DFT results

Crystal & System & Method & Result \\
\hline
hydroxyl-covered α-phase Al₂O₃(0001), terminal OH 5.1 nm⁻², bridging OH 5.1 nm⁻² & etch step *Al + *OH + HCl(g) + H2O(g) → *Al-Cl + H2O(g) + H2O(g) (HCl turning OH into H2O, with H2O as the proton's relay), periodic slab with a lateral area of 1.37 nm² & HSE06-D3(BJ)//r2SCAN+rVV10 & computed gap of the thin slab with its surface states (before the step) 6.73 eV; highest occupied level of the slab (before the step, relative to vacuum) -8.36 eV; lowest unoccupied level of the slab (before the step, relative to vacuum) -1.63 eV; computed gap of the thin slab with its surface states (after the step, with any gaseous product gone) 6.73 eV; highest occupied level of the slab (after the step, with any gaseous product gone, relative to vacuum) -8.56 eV; lowest unoccupied level of the slab (after the step, with any gaseous product gone, relative to vacuum) -1.83 eV \\
hydroxylated m-ZrO₂(1̄11) with 4.5 bridging OH per nm² & reaction O-AlMe(OiPr)* + H2O → O-Al(OH)(OiPr)* + CH4 (co-reactant's ligand exchange; following O-H* + AlMe2(OiPr) → O-AlMe(OiPr)* + CH4; the grafted Al is bonded to two O of the surface), periodic cell with a 1.33 nm² cross section & HSE06-D3(BJ)//r2SCAN+rVV10 & computed gap of the thin slab with its surface states (before the step) 5.49 eV; highest occupied level of the slab (before the step, relative to vacuum) -7.16 eV; lowest unoccupied level of the slab (before the step, relative to vacuum) -1.67 eV; computed gap of the thin slab with its surface states (at the transition state) 5.53 eV; computed gap of the thin slab with its surface states (after the step, with any gaseous product gone) 5.53 eV; highest occupied level of the slab (after the step, with any gaseous product gone, relative to vacuum) -6.88 eV \\